Calculated properties

We ran r2SCAN on the (010) Mg3 Se4 Zn1 surface [Pmn21] and found that its ionization energy is 6.40 eV.
We ran r2SCAN on the (010) surface of Sr4Zr3O10 [Fmm2] and found that its ionization energy is 4.67 eV.
We ran r2SCAN on the (110) slaked lime surface [P21/c] and found that its ionization energy is 5.09 eV.
We ran r²SCAN+rVV10 on the (0001) B2 Ba1 O7 Sb2 surface [P63/m] and found that its ionization energy is 5.61 eV.
We ran r²SCAN+D4 on the (0001) 1T-hafnium disulphide surface and found that its ionization energy is 6.69 eV.
When the (001) Cu1 Ga1 Hg2 Se4 surface [I-42m] is calculated with r2SCAN, the ionization energy is 4.99 eV.
We ran r2SCAN on the (01-12) surface of CaPdF6 [R-3] and found that its ionization energy is 8.90 eV.
When the (10-1) pseudowollastonite-type strontium metasilicate surface is calculated with r2SCAN, the ionization energy is 6.49 eV.